First-principles data

the (010) Al2As4Ba2Mg surface in C2/m, no. 12 (film thickness 8.1 Å) was studied in DFT-PBEsol, where its CBM depth below vacuum equals 3.18 eV.
Within DFT (LDA), a sheet of Ga2SeS in Pmn21 (2 layers) is found to have a CBM depth below vacuum of 4.24 eV.
A 2D sheet of CI2Y2 in R-3m, no. 166 (2L) was studied in HSE06+D3, where its CBM depth below vacuum equals 4.43 eV.
The (110) surface of Si in P21/m (9.7 Å film, hydrogen-capped) was studied in TASK, where its CBM depth below vacuum equals 3.25 eV.
the (100) Br2Li4O surface in I4/mmm, no. 139 (film thickness 7.8 Å) was studied in rMS-RPBEl, where its CBM depth below vacuum equals 1.23 eV.
Within DFT-r2SCAN, a (100)-oriented slab of N2SrTi (thickness ≈ 10 Å, Zr substituted for the outermost Ti) is found to have a CBM depth below vacuum of 1.51 eV.
Within HISS, the (100) surface of Zr2TiGeO8 in Imm2 (9.9 Å film) is found to have a CBM depth below vacuum of 4.57 eV.
Within DFT (LDA), a 2D sheet of BiIn3Te6 is found to have a CBM depth below vacuum of 4.57 eV.